- slab of Si(110) whose top-layer atoms are each capped with one H, etch step (*Si)(*SiH)2Si• + PF5(g) → (*Si)(*SiH)2SiF + PF4(g) (the dangling bond taking F from PF5), supercell cross-section 1.25 nm²: RPBE//r²SCAN+rVV10 (remark: not checked against measurements) E_ads of the reactant (negative if bound) 0.38 eV, overall reaction energy (isolated reactants to isolated products) -0.43 eV, energy change on forming the adsorbed products from the separated reactants -0.33 eV, desorption energy E_des of the volatile product -0.10 eV
- α-cristobalite SiO2(101) with a single-silanol density of 4.9 nm⁻², band of the bend of OH bonded to Si (mixed with the Si-O stretch of OH bonded to Si; motion of the slab's own bonds; one mode per cell) at the reacting site before the step O-SiMe3* + ZrCp(NMe2)3 → O-Zr(C5H5)(NMe2)2* + SiMe3(NMe2) (earlier: SiMe3(NMe2) binds at O-H and loses NMe2 as HNMe2), supercell cross-section 1.6 nm²: rev-vdW-DF2 (remark: such values missed their lab check in r2SCAN+rVV10) band position (harmonic approximation) 974 cm^-1
- rock salt Zn0.67Mg0.33O with S on 4.17% of the anion sites, zero stress, one Zn32Mg16O46S2 special quasirandom structure (SQS): r²SCAN+rVV10 effective coordination number around S 6.0, average bond length of S 2.305 Å
- substitutional Ga on the Al site near the interface of Al2O3 on Al0.25Ga0.75N(0001), Al2O3/Al0.25Ga0.75N interface #1 (Ga-polar, (0001)), 1.7 Å on the amorphous Al2O3 side, bonded to 5 O: HSE06 (remark: one site in one model; one charge is only metastable; this method missed its lab check) vertical trap level above EV of Al0.25Ga0.75N, charge state -1 → 0 2.91 eV, relaxation energy after the vertical transition from charge -1 to 0 1.80 eV, ΔQ (0/-1) 3.1 amu^½ Å
- dissociation of adsorbed cyclo[CCHCHCH(O)CHCH] into cyclo[CCCHCH(O)CHCH]* and H* on Ir(100): r²SCAN+rVV10//rev-vdW-DF2 (remark: the same calculation in rev-vdW-DF2 missed its lab check) reaction barrier measured from the adsorbed reactant 0.61 eV
- amorphous In-Ga-Zn oxide (In:Ga:Zn = 10:1:1), In atom (bonded to 6 O; 2.74 Å from the defect) at interstitial H (charge +1; as a hydroxyl; nearest metals In at 2.7 Å, In at 2.7 Å, In at 2.7 Å, In at 3.2 Å and In at 3.2 Å): r2SCAN (remark: such values missed their lab check, which had only other elements; a learned potential made the glass; the structure isn't a minimum in HSE06) C_Q(¹¹⁵In) 306 MHz, EFG asymmetry parameter η 0.32
- wurtzite gallium nitride, interstitial fluorine atom neighboring boron substituting for gallium, charge 0, spin 1/2, about Cs symmetry, nucleus: Ga with 4 N at 1.90 to 1.96 Å, 4.41 Å from the atom with the most spin, mean of 2 alike: r²SCAN on HSE06 geometries nuclear quadrupole coupling constant (NQCC) of gallium-69 6.98 MHz, net spin within the atom's Voronoi cell 0.006 electrons
- amorphous indium zinc oxide with an atomic In:Zn ratio of 1:5, O atom (of a hydroxyl; neighbours Zn at 1.93 Å (which has 4 O), Zn at 1.97 Å (4 O); H at 0.982 Å; 0.98 Å from the defect) at interstitial H (charge +1; as a hydroxyl; nearest metals Zn at 2.4 Å, Zn at 2.6 Å, Zn at 2.6 Å, Zn at 2.8 Å and Zn at 2.9 Å), broadened by 1 eV, energy scale aligned to the experimental peak of ZnO: LAK with a full core hole on r²SCAN geometries (remark: not checked against measurements; a learned potential made the glass; includes a lasting rearrangement of the glass) absorption cross-section at the only O K-edge peak 1.21 Mb
- ScAl (space group Pm-3m, cubic), vacancy-mediated migration of gallium, replacing aluminum, with an aluminum-site vacancy as its partner: PBEsol on r²SCAN geometries (remark: not checked against measurements; the whole cell distorts, so it may depend on the cell's size; an upper bound; activation energies built on it missed their lab check) activation energy for migration in three dimensions 2.61 eV, E_saddle,max (solute hops) − E_min (solute–vacancy pair) 2.32 eV
- boron nitride (BN), B PKA, hexagonal BN structure, bonded to 3 N, 192-atom cell at 0 K, at r2SCAN+rVV10's lattice, kicked about 3° off [10-10], 59° from pointing at a bonded neighbour, on a line that passes 0.1 Å from the N atom 2.9 Å ahead: r²SCAN molecular dynamics (remark: not checked against measurements; from the kinematics of one head-on collision with a free atom) threshold H ion energy for any lasting displacement damage 207 eV, threshold He ion energy for any lasting displacement damage 81.8 eV, threshold B ion energy for any lasting displacement damage 64.5 eV, threshold F ion energy for any lasting displacement damage 69.8 eV, threshold Ar ion energy for any lasting displacement damage 96.2 eV, threshold As ion energy for any lasting displacement damage 146 eV
- the reaction RhO(hfac)* → Rh(hfac)* + O* on Rh(100), hfac: hexafluoroacetylacetonate: r²SCAN+rVV10//rev-vdW-DF2 (remark: this method puts whole depositions too far uphill; a bond is so stretched that an adsorbate may be little more than its pieces) ΔrE for separately adsorbed species 0.19 eV
- wurtzite aluminum nitride, nitrogen vacancy defect neighboring beryllium substituting for aluminum, charge +1, spin 1/2, about Cs symmetry, nucleus: Al with 3 N at 1.84 to 1.85 Å, with the most spin, mean of 2 alike: HSE06 (remark: the isotropic part lacks core polarization) smallest-magnitude principal component of A(²⁷Al) 75.8 MHz, ²⁷Al principal hyperfine constant Aii (middle in magnitude) 76.3 MHz, largest-magnitude principal component of A(²⁷Al) 123 MHz
- AlN with dual cation substitution by Be (12.5%) and Hf (12.5%) in the layered-hexagonal (h-BN-type) phase, layers held planar, zero stress, one Al36Be6Hf6N48 special quasirandom structure (SQS): HSE06 on r²SCAN+rVV10 geometries (remark: not checked against measurements) relative energy with respect to the wurtzite phase 164.6 meV per formula unit
- Sn-substituted rutile GeO2 (P42/mnm) ([Sn] = 2.2×10²¹ cm⁻³, 6.25% of Ge sites), periodic neutral impurities, r2SCAN lattice of the undoped host, spin-orbit coupling neglected: TASK on r²SCAN geometries (remark: not checked against measurements) energy shift of the top of the valence band on doping, with the cores of the host atoms lined up -0.032 eV, Bloch spectral weight of the VB edge 99 %, tin character of the valence band edge 0.0 %, dopant-induced CB edge shift (host-core reference) 0.115 eV, spectral weight retained by the conduction band edge 99 %, Sn-projected weight of the conduction-band edge 2.9 %
- O interstitial near the interfaces of a HfO2/SiO2/Si(110) gate stack, 3.5 Å into the amorphous HfO2 from interface 3, the second interface of SiO2 with HfO2, bonded to 1 Hf + 1 Si at charge 0, bonded to 2 Hf + 1 Si at charge -2: HISS (remark: one site in one model; the defect moves or rebonds away from this site; its depth differs with its charge; the same calculation in HSE06 missed its lab check) ε(0/-2) − E_VBM, Si 0.18 eV
- gas-phase dissociative electron attachment e⁻ + SnMe3(GeH3) → SnMe2(GeH3) + CH3⁻: CCSD(T)//ωB97X-D3(BJ) (remark: not checked against measurements) minimum energy thermochemically required for the reaction at 0 K 2.88 eV